Calculated properties

## Si2H6/fluorinated m-ZrO2(-111) (18.0 F nm⁻²), coverage 0.75 per nm², intact
RPBE-D3//r²SCAN+rVV10 results
remark: not checked against measurements; the surface is metastable, as it has a lower form
adsorption energy (negative if bound): -0.30 eV

## SiCl2 on Ni/Si-terminated NiSi(111) with 3.5 preadsorbed Cl atoms/nm², 1.16 nm² cell
r²SCAN+rVV10//rev-vdW-DF2 results
remark: the same calculation in rev-vdW-DF2 missed its lab check on clean surfaces
adsorption energy (negative if bound): -2.26 eV
change in adsorption energy from the clean surface (positive if weaker): 0.54 eV

## AlMe3 adsorbed on amorphous InGaZnO4 with 6.9 OH per nm², coverage 0.86 per nm², intact
ωB97M-V//r²SCAN+rVV10 results
remark: not checked against measurements; one small patch, and a learned potential made the glass; counts from the monomer, though the vapour can be largely dimers; the surface is metastable, as it has a lower form; at best metastable, as a reacted form is lower in r2SCAN+rVV10
adsorption energy (negative if bound): -1.78 eV

## HfCp2Cl2 adsorbed on hydroxylated α-Al2O3(0001), with 15.3 bridging OH per nm², coverage 0.73 per nm², intact
HSE06-D3//r²SCAN+rVV10 results
remark: not checked against measurements
adsorption energy (negative if bound): -1.17 eV

## SiF3N(CH3)2* on the Si-terminated hexagonal MoSi2(10-11) surface
r²SCAN+rVV10//rev-vdW-DF2 results
remark: the same calculation in rev-vdW-DF2 missed its lab check
adsorption energy (negative if bound): -0.55 eV
formation energy (against CH4(g), NH3(g), SiH4(g), HF(g) and H2(g)): -3.20 eV

## Ru(acac)2(CO)2 adsorbed on Ru(10-15), acac: acetylacetonate
RPBE//rev-vdW-DF2 results
remark: the same calculation in rev-vdW-DF2 missed its lab check; some starts fell apart, so it may be short-lived
adsorption energy (negative if bound): 0.25 eV
formation energy (against Ru(s), CH4(g), H2O(g) and H2(g)): 16.71 eV

## atomic N adsorbed on bare CoSi2(111), ending in a Si-Co-Si trilayer, coverage 0.91 per nm²
RPBE results
remark: not checked against measurements; a bond of the surface opens
adsorption energy (negative if bound): -4.98 eV
adsorption energy (against half a free N2 molecule): 0.09 eV

## BCl3 adsorbed on F-terminated Si(100)-(2×1) with one F per dimer atom, coverage 0.85 per nm², intact
rev-vdW-DF2//r²SCAN+rVV10 results
remark: not checked against measurements; at best metastable, as a reacted form is lower in r2SCAN+rVV10
adsorption energy (negative if bound): -0.23 eV